DFT results

formula; case; theory; remark; result
W(110) (clean surface); "C atom (bonded to 3 H and N; one of 6 alike) of intact adsorbed ZrCp(NMe2)3, surface coverage 0.88 nm⁻²"; r2SCAN ΔSCF on r2SCAN+rVV10 geometries; "not checked against measurements; partly dissociated, with a bond stretched by over 18%"; "core-level C 1s binding-energy shift (relative to C bonded to 3 H and N in gaseous ZrCp(NMe2)3, after adding the adsorbate-free surface's work function) -0.32 eV; initial-state part of the C 1s shift (relative to C bonded to 3 H and N in gaseous ZrCp(NMe2)3, after adding the adsorbate-free surface's work function) 1.95 eV; final-state (screening) part of the C 1s shift (relative to C bonded to 3 H and N in gaseous ZrCp(NMe2)3, after adding the adsorbate-free surface's work function) -2.27 eV"
Ru-for-W substitution at the (103)[010] symmetric tilt grain boundary in WSi₂ with the C11b structure; W substitutional site, 2.0 Å off the boundary plane, 1 solute/1.00 nm²; r2SCAN meta-GGA; not checked against measurements; segregation energy from a substitutional site in bulk WSi2 (negative if bound) -0.39 eV